[optB88-vdW//rev-vdW-DF2] dissociation of adsorbed CF into C* and F* on Mo(110) (remark: the same calculation in rev-vdW-DF2 missed its lab check): activation barrier relative to the adsorbed reactant = 0.62 eV
[r2SCAN+rVV10//rev-vdW-DF2] bond scission of adsorbed CH3CCHC that gives CH2CCHC* and H* on ruthenium (10-15) (remark: the same calculation in rev-vdW-DF2 missed its lab check): activation barrier relative to the adsorbed reactant = 0.40 eV
[r2SCAN+rVV10//rev-vdW-DF2] elementary step CH2CCHCH* + * → C2H2* + CH2C* on Ir(111) (remark: the same calculation in rev-vdW-DF2 missed its lab check): activation barrier relative to the adsorbed reactant = 1.13 eV
[RPBE//rev-vdW-DF2] dissociation of H from adsorbed BH2OC(CF3)(CHC(CF3)(O)), leaving BHOC(CF3)(CHC(CF3)(O))* with H* also adsorbed, at Rh(211) (remark: the top lies below the separated reactants or products): activation barrier relative to the adsorbed reactant = -0.25 eV, E_TS relative to the gas-phase reactant = -0.83 eV